Computed values

## KAc3GeTe3 [I4132]
DFT-r2SCAN results
high-frequency dielectric constant ε∞ (r2SCAN): 9.24

## CaHf15O31 [P1, No. 1]
DFT-r2SCAN results
bulk elastic modulus: 201 GPa

## CdAl4As2Se4 [C222, No. 21]
G0W0 with spin-orbit coupling results
computed band gap: 2.80 eV

## BaSi2Se5 [I-42d]
DFT-r2SCAN results
atomic volume: 29.3 Å^3/atom

## CaY2Th2Se8 [R-3m]
r2SCAN+rVV10 results
computed smallest direct band-gap energy Eg,dir: 2.41 eV

## Cu2SiSe3 [Cc, No. 9]
the study of doping limits (r2SCAN, against HSE06's band edges) results
Fermi-level limit for hole doping, measured upward from the top of the valence band: -0.57 eV
EC − EF at the n-type doping limit: 0.73 eV

## SrTh3CN3 [Pm-3m, No. 221]
DFT-HSE06 results
ρ_calc: 9.74 g/cm³
E_compound − E_competing phases: 104 meV per atom

## Rb4V2O7 [P-3m1]
DFT-r2SCAN results
G-modulus: 10 GPa
Young's modulus: 25 GPa